Simulation summary

formula & symmetry & case & theory & remark & result & measured \\
\hline
monoclinic Co₃CuAl₄ & #10 & - & PET-OMat-S (machine-learned potential) & - & formation energy -0.4 eV per atom & - \\
tetragonal Ti₄TaC₅ & #87 & at 5 GPa & DFT-r2SCAN & - & lattice constant a 6.849 Å; lattice constant c 4.335 Å; density 7.063 g/cm³; mean distance to the nearest neighbour 2.150 Å; shortest distance from Ti to its first shell of neighbours 2.146 Å; longest distance from Ti to its first shell of neighbours 2.177 Å & - \\
Gd2S3-type Y2O3 & Pnma & - & HSE06@PBE & - & computed smallest direct gap 4.511 eV & Y2O3 (Ia-3): band gap 5.6 eV (approximate value) \\
tetragonal La₃Pd₂ & #139 & - & SevenNet-l3i5 (machine-learned potential) & doubtful: it relaxed to a cell whose proportions differ from the given one's by over 8% & formation energy -0.6 eV per atom & - \\
TiMo5 & P-3m1 & - & MS2 & - & density of states within about 0.2 eV of the Fermi level 0.525 states/eV per atom & - \\
Bi2Si2O7 & C2/m & - & G0W0+BSE & - & refractive index at 589 nm with excitons 2.066 & - \\
tetragonal Fe₆AlSi & #123 & - & DFT-PBEsol & - & volume 11 Å³ per atom & - \\
monoclinic Ni₅S₅O₃ & #8 & - & MS1 & doubtful: it includes the strain energy of another functional's geometry & formation energy -0.4 eV per atom & - \\
tetragonal Mn₇Sn & #139 & - & MACE-MPA-0 (machine-learned potential) & not the ground state & volume 12 Å³ per atom & - \\
hexagonal Ba₄Ta₂O₉ & #176 & +1.2% uniaxial strain along [1-100] & DFT-r2SCAN & - & lowest optical phonon at the zone centre (negative if imaginary) 37.99 cm⁻¹; mean electronic relative permittivity 3.633; long-wavelength refractive index (mean over directions) 1.906 & - \\
hexagonal Pd₃Ir & #194 & - & PET-OMat-S (machine-learned potential) & - & shear modulus (Hill average) 58.78 GPa; Young's modulus (Hill average) 160.8 GPa; elastic constant C11 306.4 GPa; elastic constant C12 162.2 GPa; elastic constant C13 139.9 GPa; elastic constant C33 324.9 GPa & - \\
B7N2P5 & I-4m2 & - & PET-OMat-S (machine-learned potential) & - & shear modulus (Hill average) 165.7 GPa; Young's modulus (Hill average) 381.7 GPa; elastic constant C11 426.7 GPa; elastic constant C12 30.63 GPa; elastic constant C13 80.25 GPa; elastic constant C33 409.6 GPa & - \\
tetragonal InAlPSb & #115 & - & DFT-HSE06 & - & computed band gap 1.0 eV & - \\
C12H10Cl2HgN2O4 & P-1 & - & r2SCAN+D3(BJ) & - & electron effective mass 5.43 electron masses & - \\
rhombohedral CrSb₂Se₆ & #146 & - & TM & - & magnetic moment 0.2 μB per atom & - \\
orthorhombic Ta₃ZnN & #63 & at 6 GPa & DFT-PBEsol & - & volume 14 Å³ per atom & - \\
In3GaSe4 & P3m1 & -0.8% uniaxial strain along [11-20] & r2SCAN+D3(BJ) & - & mean transverse strain 0.217 % & - \\
rhombohedral CuGaSi₂O₆ & #146 & - & DFT-PBEsol & doubtful: the gap is so narrow that the bands may be inverted & electron effective mass 0.36 electron masses & - \\
tetragonal Ag₃YGa₂Se₆ & #82 & - & PET-MAD-S 1.6 (machine-learned potential) & without LO-TO splitting & highest zone-center phonon 256 cm⁻¹ & - \\
monoclinic Pb₃MoO₆ & #12 & -3% biaxial strain in the (001) plane, other dimensions held & HSE12s & - & computed smallest direct gap 1.945 eV; median energy of the optical transitions 5.640 eV & - \\
trigonal TaSnS₂Se₂ & #164 & - & mBEEF & doubtful: it includes the strain energy of another functional's geometry & formation energy -0.5 eV per atom & - \\
orthorhombic Ti₄Ru₂CoCu & #38 & - & PET-OMat-S (machine-learned potential) & - & volume 14 Å³ per atom & - \\
tetragonal Cr₅Ge₃ & #140 & - & DFT-r2SCAN & - & lattice constant a 9.230 Å; lattice constant c 4.664 Å; density 7.988 g/cm³; mean distance to the nearest neighbour 2.395 Å & a = 9.41, c = 4.78 Å (tetragonal) \\
WAs & I41md & - & HISS+SOC & - & volume 16 Å³ per atom & - \\
trigonal NbSeS & #164 & P-3m1 order with 38% unlike pairs & GFN1-xTB (tight binding) & - & computed band gap 0.0 eV & - \\
orthorhombic SrPb₄Se₄S & #71 & - & PET-OMat-S (machine-learned potential) & - & formation energy -0.9 eV per atom & - \\
rhombohedral Sc₅SeTe₄ & #166 & - & r2SCAN+D3(BJ)-ATM & - & formation energy -1.4 eV per atom & - \\
tetragonal TaFe₆Ga & #123 & +3% uniaxial strain along [001] & DFT-PBEsol & - & lattice constant a 3.512 Å; lattice constant c 7.819 Å; density 10.09 g/cm³; mean distance to the nearest neighbour 2.483 Å; shortest distance from Ta to its first shell of neighbours 2.483 Å; longest distance from Ta to its first shell of neighbours 2.691 Å & - \\
rhombohedral BaSrSbI & #160 & - & SevenNet-0 (machine-learned potential) & - & elastic constant C44 12.21 GPa; Poisson's ratio (Hill average) 0.314; longitudinal speed of sound in a polycrystal 3.259 km/s; transverse speed of sound in a polycrystal 1.698 km/s; elastic Debye temperature 160.8 K & - \\
cubic In₃S₄ & #215 & - & revTPSS & doubtful: it includes the strain energy of another functional's geometry & energy relative to the Fd-3m structure 83.25 meV/atom & - \\
trigonal RhCo₅Ni₄ & #156 & -0.75% biaxial strain in the (0001) plane & DFT-r2SCAN & - & density of states within about 0.2 eV of the Fermi level 0.791 states/eV per atom; spin polarisation near the Fermi level -63.58 %; largest spin moment on one atom 1.972 μB & - \\
tetragonal Ru₂CoNiAl₄ & #123 & P4/mmm order with 33% unlike pairs & DFT-r2SCAN & - & density of states within about 0.4 eV of the Fermi level 0.490 states/eV per atom; energy relative to the P4/mmm order with 100% unlike pairs 42.22 meV/atom & - \\